## a free-standing (-111) film of 5 cation layers cut from monoclinic (P21/c) HfO2, 1×2 cell, bare
r2SCAN+rVV10 results
remark: not checked against measurements
average cation Bader charge in cation layer 1 from the surface (averaged over both surfaces): 2.62 e
average cation Bader charge in cation layer 2 from the surface (averaged over both surfaces): 2.66 e
average cation Bader charge in cation layer 3 from the surface (averaged over both surfaces): 2.65 e

## isolated slab with 8 metal-atom layers built from bulk P21/c Hf0.5Zr0.5O2 in the (010) orientation, alternating Hf and Zr planes, bare surfaces
r2SCAN+rVV10 results
remark: not checked against measurements
average Bader charge on the cations of cation plane 1, counting from the surface of higher vacuum energy: 2.61 e
average Bader charge on the cations of cation plane 2, counting from the surface of higher vacuum energy: 2.65 e
average Bader charge on the cations of cation plane 3, counting from the surface of higher vacuum energy: 2.66 e
average Bader charge on the cations of cation plane 4, counting from the surface of higher vacuum energy: 2.66 e
average Bader charge on the cations of cation plane 5, counting from the surface of higher vacuum energy: 2.66 e
average Bader charge on the cations of cation plane 6, counting from the surface of higher vacuum energy: 2.66 e

## free-standing (110) slab of polar orthorhombic (Pca21) ZrO2 with 8 cation layers, polarization along c, NH3 adsorbed on both sides, 3 per side per 37 Å² surface cell
r2SCAN+rVV10 results
remark: not checked against measurements
average cation Bader charge in cation layer 1 from the surface (averaged over both surfaces): 2.64 e
average cation Bader charge in cation layer 2 from the surface (averaged over both surfaces): 2.67 e
average cation Bader charge in cation layer 3 from the surface (averaged over both surfaces): 2.68 e
average cation Bader charge in cation layer 4 from the surface (averaged over both surfaces): 2.68 e